- a-InGaZnO4, O atom (bonded to 1 In, 1 Ga and 1 Zn; 3.08 Å from the defect) at an O vacancy holding two H (charge 0; as two H on metals; the missing O was bonded to 2 In, 1 Ga and 1 Zn; nearest metals Ga at 2.1 Å, In at 2.2 Å, Zn at 2.3 Å, In at 2.5 Å and Zn at 3.2 Å): r2SCAN meta-GGA (remark: not checked against measurements; a learned potential made the glass; with the core hole its sign may differ) initial-state ΔBE(O 1s) vs. the O mean in the defect-free film -0.28 eV, initial-state O 1s core-level binding energy shift relative to the same atom in the defect-free structure 0.04 eV